Simulation summary

According to PBEsol, EuGe2-type CaSi2 (ε_biax = -0.75% in the (11-20) plane) has a density of electronic states g(E) within roughly 0.2 eV on either side of the Fermi level of 0.203 states/eV per atom, a Fermi velocity averaged over the Fermi surface of 6.488 10⁵ m/s, an energy difference ΔE with respect to the unstrained lattice of 1.020 meV/atom and a direction-averaged in-plane stress σip (positive for tension) of -0.933 GPa.
According to LDA, SnPbSb2 in R3m has a density of electronic states g(E) within roughly 0.2 eV on either side of the Fermi level of 0.525 states/eV per atom and a Fermi velocity averaged over the Fermi surface of 9.342 10⁵ m/s.
At the LDA level, AlB2-type ZrB2 shows a density of electronic states g(E) within roughly 0.2 eV on either side of the Fermi level of 0.104 states/eV per atom.
According to r2SCAN, PdIrSi2 in Pmc21 (lattice parameters set to IrNiSi2 values) has a density of electronic states g(E) within roughly 0.2 eV on either side of the Fermi level of 0.216 states/eV per atom.
At the r2SCAN level, Cr2Ti3N5 in C2/m shows a density of electronic states g(E) within roughly 0.2 eV on either side of the Fermi level of 0.327 states/eV per atom, a spin polarization near EF of -13.52 % and a highest spin magnetic moment among all atomic sites of 2.508 μB.
At the r2SCAN level, Al2CuPt in P4mm shows a density of electronic states g(E) within roughly 0.2 eV on either side of the Fermi level of 0.307 states/eV per atom and a Fermi velocity averaged over the Fermi surface of 8.440 10⁵ m/s.
At the LAK level, NbHfSr2O6 in P4/mmm shows a density of electronic states g(E) within roughly 0.2 eV on either side of the Fermi level of 0.262 states/eV per atom.
According to PBE, ordered CoCuAl0.5Ga0.5As in Pm (ε_biax = +2.4% in the (100) plane) has a density of electronic states g(E) within roughly 0.2 eV on either side of the Fermi level of 0.433 states/eV per atom, an energy difference ΔE with respect to the unstrained lattice of 6.887 meV/atom and a direction-averaged in-plane stress σip (positive for tension) of 2.960 GPa.
According to optB86b-vdW, NiCoRuSi6 in I4mm (at p = 4.5 GPa) has a density of electronic states g(E) within roughly 0.2 eV on either side of the Fermi level of 0.354 states/eV per atom.
At the vdW-DF-cx level, ReNbSe2Te2 in P3m1 shows a density of electronic states g(E) within roughly 0.2 eV on either side of the Fermi level of 0.804 states/eV per atom.
At the PBEsol level, NiCoTa2Si2 in R3m ([11-20], [1-100] shear strain component = +2.25%) shows a density of electronic states g(E) within roughly 0.2 eV on either side of the Fermi level of 0.509 states/eV per atom, an energy difference ΔE with respect to the unstrained lattice of 2.324 meV/atom and a τ_shear of 2.291 GPa.
According to LDA, Nb2S5 in P2/m has a density of electronic states g(E) within roughly 0.2 eV on either side of the Fermi level of 0.588 states/eV per atom.